Relaxed structures from a DFT study of Rh on Mg's site in MgO (Fm-3m)

They can include metastable forms, forms that only their symmetry keeps from distorting, and reference structures, such as a clean host or a free molecule. Many lattices were held, and may come from another functional. Learned potentials proposed many of the starting structures, and made any amorphous part.

A supercell with the defect (79 Mg, 80 O and 1 Rh atoms, charge -1, net moment 2 μB), relaxed in HSE06:
160
Lattice="4.2038 8.4076 -8.4076 8.4076 8.4076 4.2038 8.4076 -8.4076 4.2038" pbc="T T T"
Mg 4.203 6.324 -6.324
O 6.304 6.306 -6.306
Mg 6.286 8.408 -6.324
O 8.426 8.408 -6.288
O 8.388 2.117 -4.206
Mg 10.528 2.084 -4.204
O 2.102 4.204 -4.204
Mg 4.201 4.205 -4.203
O 6.303 4.207 -4.204
Mg 8.407 4.203 -4.207
O 10.494 4.224 -4.204
O 4.202 6.29 -4.184
Mg 6.298 6.31 -4.206
O 8.403 6.307 -4.205
Mg 10.502 6.308 -4.205
O 6.318 8.408 -4.185
Mg 8.402 8.408 -4.206
O 10.512 8.408 -4.2
O 8.403 10.509 -4.205
Mg 10.502 10.507 -4.205
O 10.494 12.591 -4.204
Mg 6.306 0 -2.102
O 8.389 0 -2.09
Mg 10.527 0 -2.122
O 2.101 2.101 -2.1
Mg 4.202 2.098 -2.094
O 6.306 2.105 -2.102
Mg 8.41 2.098 -2.109
O 10.51 2.101 -2.103
Mg 12.611 2.084 -2.12
O 14.712 2.101 -2.103
O 4.204 4.2 -2.1
Mg 6.306 4.204 -2.102
O 8.408 4.2 -2.104
Mg 10.514 4.202 -2.107
O 12.611 4.224 -2.087
Mg 14.709 4.202 -2.107
O 6.306 6.303 -2.102
Mg 8.407 6.298 -2.107
O 10.51 6.308 -2.105
Mg 12.61 6.308 -2.095
O 14.71 6.308 -2.102
Mg 16.817 6.309 -2.097
Mg 6.306 8.408 -2.102
O 8.411 8.408 -2.11
Mg 10.514 8.408 -2.104
O 12.615 8.408 -2.104
Mg 14.711 8.408 -2.107
Mg 8.407 10.517 -2.107
O 10.51 10.507 -2.105
Mg 12.61 10.507 -2.095
O 14.71 10.507 -2.102
Mg 16.817 10.506 -2.097
Mg 10.514 12.613 -2.107
O 12.611 12.591 -2.086
Mg 14.708 12.613 -2.106
O 12.61 0 -1.925
Mg 6.31 -2.11 0
O 8.408 -2.101 -0.004
Mg 10.514 -2.098 -0.002
Rh 0 0 0
O 2.279 0 0.001
Mg 4.247 0 0.003
O 6.313 0 0.004
Mg 8.41 0 -0.005
O 10.492 0 0.019
Mg 12.609 0 0.043
Mg 2.083 2.084 0
O 4.224 2.117 0.002
Mg 6.311 2.11 0
O 8.408 2.101 -0.004
Mg 10.514 2.098 -0.002
O 12.609 2.117 0.02
Mg 14.706 2.098 -0.002
Mg 4.205 4.203 0.003
O 6.308 4.207 0
Mg 8.41 4.205 -0.001
O 10.509 4.204 0
Mg 12.609 4.203 0.001
O 14.711 4.2 0
Mg 16.814 4.205 -0.003
Mg 6.313 6.31 0.002
O 8.41 6.29 -0.02
Mg 10.505 6.309 0.002
O 12.611 6.306 0.004
Mg 14.708 6.298 0
O 16.795 6.29 -0.002
Mg 18.935 6.323 -0.001
Mg 8.41 8.408 -0.043
O 10.527 8.408 -0.019
Mg 12.609 8.408 0.005
O 14.705 8.408 -0.004
Mg 16.772 8.408 -0.003
O 18.74 8.408 -0.001
Mg 10.505 10.506 0.002
O 12.611 10.509 0.004
Mg 14.709 10.517 0
O 8.409 8.408 1.925
O 4.204 -4.204 2.102
Mg 6.311 -4.205 2.107
O 8.408 -4.184 2.087
Mg 10.505 -4.205 2.107
Mg 4.202 -2.098 2.097
O 6.309 -2.099 2.102
Mg 8.409 -2.099 2.095
O 10.509 -2.099 2.105
Mg 12.612 -2.11 2.107
Mg 6.308 0 2.107
O 8.404 0 2.104
Mg 10.504 0 2.104
O 12.607 0 2.11
Mg 4.202 2.098 2.097
O 6.309 2.099 2.102
Mg 8.409 2.099 2.095
O 10.509 2.099 2.105
Mg 12.611 2.11 2.107
O 14.713 2.105 2.102
O 4.204 4.204 2.102
Mg 6.311 4.205 2.107
O 8.408 4.184 2.086
Mg 10.505 4.205 2.107
O 12.611 4.207 2.104
Mg 14.713 4.204 2.102
O 16.815 4.207 2.099
O 6.307 6.306 2.103
Mg 8.408 6.324 2.121
O 10.509 6.306 2.103
Mg 12.609 6.31 2.109
O 14.713 6.303 2.102
Mg 16.817 6.31 2.094
O 18.918 6.306 2.1
Mg 10.492 8.408 2.122
O 12.63 8.408 2.09
O 8.408 -6.128 4.204
Mg 8.408 -4.16 4.204
O 10.525 -4.184 4.204
O 8.407 -2.09 4.204
Mg 10.517 -2.099 4.205
O 12.616 -2.101 4.205
Mg 8.408 0 4.204
O 10.507 0 4.2
Mg 12.617 0 4.206
O 14.701 0 4.185
O 8.408 2.09 4.204
Mg 10.517 2.099 4.205
O 12.616 2.101 4.205
Mg 14.721 2.098 4.206
O 16.817 2.117 4.184
Mg 8.408 4.159 4.204
O 10.525 4.184 4.204
Mg 12.612 4.205 4.207
O 14.716 4.2 4.204
Mg 16.818 4.203 4.203
O 8.408 6.127 4.204
Mg 10.491 6.324 4.204
O 12.631 6.29 4.206
O 12.593 0 6.288
Mg 14.733 0 6.324
O 14.715 2.101 6.306
Mg 16.816 2.084 6.324
